First-principles data

platinum niobium sulfide (PtNbS2) [P-6m2] / PBE / ΔEf: -0.75 eV/atom
Hf-Zr compound HfZr2 [C2/m], (001)-oriented surface / r2SCAN / E_vac − EF: 3.18 eV
yttrium cobalt ruthenium boride (Y2Co3Ru2B4) [Fmmm] / PBE / ΔEf: -0.48 eV/atom
neodymium arsenate [P6_222] / r2SCAN / crystal density: 4.63 g/cm³ / energy relative to the most stable decomposition products: 60 meV per atom